DFT results

B2GP-PLYP-D3(BJ)//ωB97X-D3(BJ) gives the gas-phase ion-pair formation e⁻ + Si(NMe2)(OH) → Si(OH)⁻ + NMe2⁺ (rearranged) + e⁻ (remark: not checked against measurements) a reaction threshold energy from thermochemistry at 0 K of 9.40 eV. HSE06 on r2SCAN geometries gives an O atom (bonded to 2 In and 2 Zn; 3.28 Å from the defect) at an O vacancy (charge +2; the missing O was bonded to 1 In, 1 Ga and 1 Zn; nearest metals Ga at 1.8 Å, Zn at 2.1 Å, In at 2.4 Å, Zn at 3.3 Å and In at 3.4 Å) in amorphous multicomponent oxide with In, Ga and Zn cations in a mole ratio of 5:1:3 (remark: such values missed their lab check; a learned potential made the glass) a ¹⁷O quadrupole coupling C_Q (eQV_zz/h) of 3.62 MHz. r2SCAN meta-GGA gives a Ga atom (bonded to 4 O; 3.75 Å from the defect) at an O vacancy holding one H (charge -1; as H on metal; the missing O was bonded to 2 Ga and 2 Zn; nearest metals Ga at 1.1 Å, Ga at 1.7 Å, Zn at 2.3 Å, Zn at 2.4 Å and Zn at 3.5 Å) in a-GaZnO (Ga:Zn = 1:1) (remark: such values missed their lab check; a learned potential made the glass; metals trap two of the electrons) a ⁷¹Ga NMR quadrupolar coupling parameter C_Q of 22.3 MHz and an EFG asymmetry parameter η of 0.54. DFT-LDA predicts that Ta- and N-doped o-Hf0.5Zr0.5O2 (Pca2₁), Ta on 12.5% of cation sites and N on 6.25% of anion sites (zero stress, single Hf14Zr14Ta4O60N4 SQS, lowest-energy unconstrained switching path found, 32 f.u. reversed) (remark: not checked against measurements) has a polarisation switching barrier of 55.0 meV per formula unit. optB86b-vdW on r2SCAN geometries predicts that Os_Ta in hexagonal tantalum nitride (space group #189) (most favorable crystallographically distinct site, rich conditions limited only by the pure elements or spontaneous vacancies, no other intermetallics or compounds included) (remark: not checked against measurements; may not be converged with the cell's size) has a solution energy of Os under Ta-rich conditions, relative to bulk Os of 3.97 eV and a solution energy of Os under N-rich conditions, relative to bulk Os of 1.29 eV. harmonic transition-state theory on r2SCAN+rVV10//rev-vdW-DF2 predicts that H2* dissociation to 2 H* on CoAl(110) (Al/Co termination, 7.7 Cl/nm² precoverage) (0.91 nm² of surface per periodic cell) (remark: the same calculation in rev-vdW-DF2 missed its lab check on clean surfaces' barriers; the program warned about an electronic state; the slab's lower magnetic state isn't used) has a 300 °C reverse rate constant per site at unit coverages, log10(k/s⁻¹) of -6.9 and a common logarithm of the reaction probability per surface collision from the gas phase at 300 °C, layer blocking not included of -10.9. DFT (PBEsol) predicts that the band of the antisymmetric Ge-Si stretch of Si bonded to two Cl and two Ge (mixed with the skeletal bend at Si bonded to two Cl and two Ge; one mode per cell) at the reacting site after the step SiCl2(g) → SiCl2* (at neighbouring atoms of two dimers in one row (bare Ge and bare Ge)) on silicon (001) (clean, 2x1 reconstruction) (cell covering 2.4 square nanometres) (remark: the product may have lower forms) has a ν̃_harm of 317 cm^-1. HSE06 on r2SCAN geometries predicts that an O atom (bonded to 1 In and 3 Zn; 3.59 Å from the defect) at an O vacancy holding one H (charge -1; as H on metal; the missing O was bonded to 4 Zn; nearest metals Zn at 1.7 Å, Zn at 1.7 Å, Zn at 1.9 Å, Zn at 2.3 Å and Zn at 3.2 Å) in a-InZnO (In:Zn = 1:2) (remark: such values missed their lab check; a learned potential made the glass; it may ionize in a larger cell; metals trap two of the electrons, and in HSE06 such forms are almost never as stable as charge +1) has a ¹⁷O quadrupole coupling C_Q (eQV_zz/h) of 3.43 MHz. rev-vdW-DF2 gives a single Mn adatom on monolayer MoS2 under 1.5% of biaxial tension (remark: the same calculation in r2SCAN+rVV10 missed its lab check on barriers; assumes that the spin changes freely along the path; functionals disagree on its spin) an Ea for hopping along the fast-diffusion direction of 0.532 eV. r2SCAN with a full core hole predicts that an O atom (neighbours Ga at 1.84 Å (which has 4 O), Ga at 1.89 Å (4 O), Ga at 1.92 Å (4 O); 2.33 Å from the defect) at an O vacancy (charge +2; the missing O was bonded to 3 Ga; nearest metals Ga at 1.9 Å, Ga at 2.2 Å, Ga at 2.3 Å, Ga at 3.0 Å and Ga at 3.5 Å) in amorphous Ga-Zn oxide (Ga:Zn = 5:1) (1 eV broadening, energy scale calibrated to ZnO's measured peak) (remark: such values missed their lab check; a learned potential made the glass) has an O K-edge absorption onset at a cross section of 0.25 Mb of 533.06 eV, an E_centroid (O K-edge XAS, 528–548 eV) of 538.84 eV, a X-ray absorption peak energy Ep (O K edge, 1st of 2 peaks) of 534.5 eV and an O K-edge absorption peak energy (2nd of 2 peaks) of 537.5 eV. RPBE+D4 gives S at the coincidence interface of Cu(111) with two sheets of 2H-MoS2 (one solute atom per 1.04 nm², matched at 19:12 surface cells, rotated by 6.6°, MoS2 strained by -0.2% and -0.2%) (remark: the same calculation in r2SCAN missed its lab check; an idealized interface, with no sites tried inside the MoS2; includes a transfer of charge that parted faces wouldn't have) a Rice-Wang change in work of separation per solute atom, solute on the MoS2 fracture surface (negative if embrittling) of 1.50 eV. rev-vdW-DF2 predicts that the reaction Ir(C2H4)2(Cp)* → Ir(cyclo[CCHCHCHCH])(C2H4)2* + H* on Ir(211) precovered with 5.5 H per nm² (1.82 nm² cell) (remark: this method missed its lab check on clean surfaces' barriers; the barrier may be far too high, as the path may not begin at the reactant's lowest pose) has an apparent activation barrier, referenced to the gas-phase reactant of -2.13 eV and a change in apparent activation energy relative to the clean surface, both measured from the gas phase of 1.69 eV. RPBE ΔSCF on r2SCAN+rVV10 geometries gives an O atom (bonded to C and Si, and to Ti of the surface) of intact adsorbed SiMe3(OMe) on bare (001) surface of C54-TiSi2 (θ = 0.64 nm⁻²) (remark: its lab check passed, but had no case like this; the thin slab distorts; the surface is metastable, as it has a lower form; at best metastable, as a reacted form is lower; a bond of the surface opens) a binding energy of the O 1s photoemission line (zero at the Fermi level, calibrated using one measured line) of 533.53 eV. r2SCAN meta-GGA predicts that amorphous HfSiO4 with one added Ti atom (charge state q = +3, arithmetic mean over cells) (remark: a learned potential made the glass) has a Bader charge of Ti at the transition state of migration of 1.99 e, a total spin moment at the transition state (TS) of the hop of 1 Bohr magnetons, a NN distance of Ti (migration transition state, TS) of 1.84 Å and a transition-state strain energy of the glass matrix for migration of 5.69 eV. HISS predicts that a Si3≡C• dangling bond near the SiO2/4H-SiC polar-face interfaces, model 3 (0.8 Å into the 4H-SiC from interface 2, the C face, (000-1), of 4H-SiC against SiO2, total charge 0, reaction: C-H → bare C + H on a nearby anion) (remark: one path at one site in one model; the same calculation in HSE06 missed its lab check) has a forward reaction barrier of 3.12 eV. ωB97M-V//ωB97X-D3(BJ) gives the protolytic ligand substitution of Ga(CH3)3(g) with CH3C(O)OH(g) that produces Ga(CH3C(O)O)(CH3)2(g) and releases CH4(g) an enthalpy of reaction at 298 K of -159.5 kJ/mol, a ΔG of reaction at 100 °C and 1 bar of -143.4 kJ/mol, a ΔG of reaction at 200 °C and 1 bar of -139.1 kJ/mol, a ΔG of reaction at 300 °C and 1 bar of -134.7 kJ/mol and a ΔG of reaction at 400 °C and 1 bar of -130.3 kJ/mol.